DFT results

Ba2YCu5S6 (C2/m)
functional: r2SCAN shifted to the HSE06 gap
long-wavelength index of refraction: 2.59
high-frequency dielectric constant: 6.72
n at 589 nm: 2.83
long-wavelength birefringence: 0.093
birefringence Δn at 589 nm: 0.098
absorption threshold for vertical transitions at α = 1 μm⁻¹: 2.42 eV